First-principles data

When a complex of Ga replacing Al and an O vacancy (Ga_Al–V_O) in α-Al₂O₃ (R3̄c) (charge -1, spin 1/2, about C1 symmetry, nucleus: Al with 5 O at 1.79 to 2.09 Å, 2.51 Å from the atom with the most spin) is calculated with DD-PBE0 on HSE06 geometries (remark: the sign means little, as η is near 1), the quadrupole coupling constant CQ(²⁷Al) is -5.58 MHz.
We ran r2SCAN meta-GGA on ZnO (P6₃mc) (B4 phase, fixed isotropic pressure 4 GPa, shear plane (0001), shear direction [11̄00], all other stresses relaxed, hydrostatic state as the reference for stress and strain) and found that its minimum Zn–O distance at maximum stress among atoms that are neighbors in the unstrained crystal is 1.95 angstrom and its longest Zn-O distance at maximum stress among pairs that are neighbours in the undeformed lattice is 2.02 angstrom.
We ran rev-vdW-DF2 on CHCCHCHC adsorbed on Pt(111) and found that its net charge of the adsorbed species by Bader analysis is -0.19 e, its work function shift on adsorption at 1 adsorbate per 1.29 nm² is -0.80 eV and its highest unscaled harmonic adsorbate frequency ω_max is 3091 1/cm.
We ran LAK ΔSCF on r²SCAN geometries on an In atom (neighbours O at 2.03, 2.18, 2.22, 2.24, 2.24 and 2.32 Å; nearest metal In at 3.19 Å; 2.56 Å from the defect) at interstitial H (charge +1; as a hydroxyl; nearest metals Zn at 2.5 Å, In at 2.6 Å, In at 2.7 Å, In at 2.9 Å and In at 3.1 Å) in amorphous In-Zn oxide (In:Zn = 5:1) (remark: not checked against measurements; a learned potential made the glass; without the cell's charged background, about 0.2 eV higher per unit of positive charge) and found that its In 3d core-level shift (CLS) from the mean In binding energy in the pristine film is -0.16 eV.
We ran PBEsol ΔSCF on r²SCAN+rVV10 geometries on a surface Al atom (bonded to 3 N; 1.8 Å below the adsorbate-free surface's top heavy atom) beside intact adsorbed EtSH on AlN(0001) slab with three F adatoms per four first-layer Al atoms (coverage 1.00 × 10¹⁴ cm⁻²) (remark: its lab check passed, but had no case like this; the slab has an unscreened polarization field; the slab's own field lowers the top's lines by roughly 0.55 eV against the substrate's; its calibration, in a metal, may not carry over; a bond of the surface opens) and found that its EB(Al 2p3/2) (adsorbate-free surface E_vac = 0, calibrated to one experimental line) is 80.57 eV.
When the magnesium-containing Σ = 3 (110) twist boundary in body-centred cubic Mo (on Mo sites, solute coverage 4.75 atoms/nm²) is calculated with PBEsol + Landauer transport (remark: the same calculation in r2SCAN missed its lab check on pure metals' clean boundaries; the solute hardly binds there; the solute's site lies off the boundary plane; may not be converged), the solute-induced increase in specific grain boundary resistance is 0.405 fΩ m², the RA product is 1.15 fΩ m², the 1 − T̄ (T̄ = mean electron transmission probability) is 57.9 % and the Landauer conductance divided by cross-sectional area is 0.5048 ×10¹⁵ S/m².
We ran r²SCAN + harmonic transition-state theory on interstitial P diffusion in HfN (Fm3̄m) (P_N at rest (N ejected), p(PH₃) = p(H₂) = 1 bar, infinite dilution, compound formation suppressed) (remark: not checked against measurements; the small cell strains the interstitial, raising its energy; the small cell strains the saddle, raising its energy) and found that its log₁₀[Φ/(atoms m⁻¹ s⁻¹)] at 100 °C is -103.1, its log₁₀[Φ/(atoms m⁻¹ s⁻¹)] at 400 °C is -46.7 and its log₁₀[Φ/(atoms m⁻¹ s⁻¹)] at 800 °C is -20.5.
We ran r²SCAN+rVV10//rev-vdW-DF2 on Al(CH3CH(CH2)CH3)Cl2 adsorbed on Al/Ru-terminated RuAl(110) (remark: the same calculation in rev-vdW-DF2 missed its lab check on binding energies; the slab's lower magnetic state isn't used) and found that its Gibbs adsorption energy within the harmonic approximation at 200 °C and 10 Pa is -1.48 eV, its Gibbs adsorption energy within the harmonic approximation at 300 °C and 10 Pa is -1.19 eV and its Gibbs adsorption energy within the harmonic approximation at 400 °C and 10 Pa is -0.90 eV.
We ran RPBE//rev-vdW-DF2 on the reaction CH3OH* → CH3* + OH* on Rh(211) precovered with 1.7 hfac per nm² (1.78 nm² cell, hfac: hexafluoroacetylacetonate) (remark: the layer has a lower arrangement that the search missed; the search may have missed a lower arrangement of the layer; the clean surface's cell may differ in width) and found that its ΔEa,app (covered − clean), with gas-phase reference states is -0.30 eV.
When an N atom (bonded to 4 Ga at 1.93 to 1.98 Å; 3.1 Å from the defect's centre; 6.0 Å into the GaN from the interface at the N face (000-1) of GaN) at an N vacancy (charge +1; 6.0 Å into the GaN from the interface at the N face (000-1) of GaN) in a stack of GaN/Si₃N₄ heterostructure formed on the polar surfaces of GaN is calculated with HSE06 hybrid DFT (remark: one small model of the interface), the ground-state N partial charge from intrinsic atomic orbitals is -0.84 e.
When an isolated 0.21 nm thick (011̄2) slab of Pt₂Al₃ (P3̄m1) (3-atomic-layer film with current flowing along [011̄1̄] at 300 K) is calculated with RPBE on rescaled r²SCAN geometries (remark: not checked against measurements), the G_ball/W is 0.877 G₀/nm, the area-specific ballistic conductance G_bal/A is 0.317 ×10¹⁵ S/m², the ratio of ballistic conductance per cross-sectional area to that of the bulk is 0.730 and the conductivity ratio σ/σ_bulk assuming equal, constant relaxation times is 0.394.
When the band of the Si-O stretch of OH bonded to Si (mixed with the Si-O stretch of O bonded to Ga and Si; one mode per cell) at the reacting site after the step O-Si(SiCl3)Cl2* + H2O → O-Si(SiCl3)Cl(OH)* + HCl (earlier: Si2Cl6 binds at O-H and loses Cl as HCl; SiCl3 = trichlorosilyl) on amorphous InGaZnO4 with 6.9 OH per nm² (1.2 nm² cell) is calculated with r²SCAN+rVV10 (remark: not checked against measurements; one small patch, and a learned potential made the glass; the product may have lower forms), the out-of-plane IR intensity per cell is 0.0 km/mol.
We ran r²SCAN-D4//ωB97X-D3(BJ) on the gas-phase dissociative electron attachment e⁻ + TeMe(OSiMe3) → TeMe⁻ + OSiMe3 (remark: not checked against measurements) and found that its thermochemical threshold Eth(0 K) is 0.97 eV.
When a complex of Y replacing Hf and Cu at an interstitial site (Y_Hf–Cuᵢ) in monoclinic HfO₂ (charge 0, atom: Cu with 5 O at 1.96 to 2.45 Å and 3 Hf at 2.49 to 2.77 Å, part of the defect) is calculated with HSE06 ΔSCF on r²SCAN geometries (remark: such values missed their lab check, which had only other elements), the Cu 2p BE shift referenced to the copper-on-hafnium defect with charge -3 is 2.89 eV.
We ran ωB97X-D3(BJ) on the gas-phase oxidative addition Ir(MeCp) + HBr → IrH(MeCp)Br and found that its net charge on the Ir atom in reactant 1 by Hirshfeld partitioning is 0.03 e, its Br–H interatomic distance for the bond undergoing reaction in the second reactant is 1.42 angstrom, its Mayer bond order of the reacting Br-H bond in the second reactant is 0.99 and its q_Hirshfeld(Br) in reactant 2 is -0.10 e.
When a complex of N replacing O and Zr replacing La (N_O–Zr_La) in A-La₂O₃ (charge -2, on the O site with 6 La at 2.73 Å, atom: N with 1 Zr at 2.09 Å and 5 La at 2.69 to 3.25 Å, part of the defect) is calculated with PBEsol ΔSCF on r²SCAN geometries (remark: such values missed their lab check), the N 1s BE shift referenced to the nitrogen-on-oxygen defect with charge -1 is 0.15 eV.
We ran LC-ωPBE-D3(BJ)/SMD//B3LYP-D4 on the aqueous cleavage of the Si-Ge bond of Si(GeH3)(OH)2-GeH3 (a cluster model of SiGe) by HF with HCl (3 further explicit waters, etchant at 1 mol/L, its parts already together, associative path) (remark: this method missed its lab check; ωB97M-V's barriers for Ge and SiGe are far above those from measured etch rates) and found that its log10 of the reaction rate per bond in 1/s from the Eyring equation at 25 °C with the preassociated etchant complex at 1 M is -4.2.
We ran rev-vdW-DF2 on r²SCAN+rVV10 geometries on one N2 molecule in amorphous phase of Na₂Si₂O₅ (deepest energy well in a single cell, centered 2.31 Å from the closest atom of the undisturbed matrix, with a closest contact of 2.61 Å between N and Na) (remark: not checked against measurements; a learned potential made the glass; bonds of the glass change) and found that its incorporation energy E_inc (free-gas reference, negative means bound) is 0.12 eV.
When a complex of substitutional N and a vacancy (N_Ge–V_Ge) in diamond-cubic Ge (lowest-energy structure taken separately for each charge) is calculated with DD-r²SCAN, the minimum principal component of the elastic dipole tensor for q = 0 (positive = expansive) is -28.3 eV, the P2 (q = 0), elastic dipole tensor eigenvalue with P1 ≤ P2 ≤ P3 (positive for expansion) is -17.8 eV and the largest eigenvalue of the defect force-dipole tensor at charge 0 (positive when the defect expands the lattice) is 0.5 eV.
When a Si vacancy near the SiO₂ interface with fully relaxed (001)-oriented Si₀.₅Ge₀.₅ (in the Si₀.₅Ge₀.₅, 8.9 Å away from interface 2, site bonded to 2 germanium and 2 silicon atoms) is calculated with TASK (remark: one site in one model; a nearby site is lower; a lower state of another sort isn't counted; the same calculation in HSE06 missed its lab check), the U_eff = E(q+1) + E(q−1) − 2E(q) at q = -3 is 0.17 eV.
We ran optB88-vdW//rev-vdW-DF2 on the reaction CuH* → Cu* + H* on Al/Cu-terminated η2-CuAl(001) (axes b < c < a) (remark: this method puts whole depositions too far uphill) and found that its reaction energy at infinite separation of the adsorbed species is 0.46 eV.
We ran r2SCAN meta-GGA on Si₂N₂O (Cmc2₁) (sinoite-type structure, a > b > c) and found that its QTAIM atomic charge of N surrounded by 3 Si is -2.33 e, its Bader charge of Si on the site beside 1 O and 3 N is 3.16 e and its QTAIM atomic charge of O surrounded by 2 Si is -1.65 e.
We ran r2SCAN meta-GGA on a Zn atom (bonded to 5 O; 3.77 Å from the defect) at interstitial H (charge -1; as H on metal; nearest metals Zn at 1.6 Å, Zn at 1.9 Å, Ga at 2.5 Å, Zn at 2.6 Å and Ga at 3.0 Å) in amorphous InGaZnO_x (In/Ga/Zn molar ratio 1/1/2) (remark: not checked against measurements; a learned potential made the glass; usually not the lowest form at this charge; without the cell's charged background, about 0.2 eV higher per unit of positive charge; with the core hole its sign may differ) and found that its initial-state Zn 1s core-level binding energy shift relative to the Zn average in the defect-free film is -0.39 eV and its Zn 1s binding energy shift without final-state effects, relative to the same atom in the absence of the defect is -0.09 eV.
When CH3CH(CH3)NH2 adsorbed on Co/Si-terminated CoSi2(110) is calculated with RPBE//rev-vdW-DF2 (remark: the same calculation in rev-vdW-DF2 missed its lab check), the surface binding energy of the adsorbate, Eb (negative if bound) is -0.56 eV and the reaction energy to form it from the gases CH₄, NH₃ and H₂ is 2.00 eV.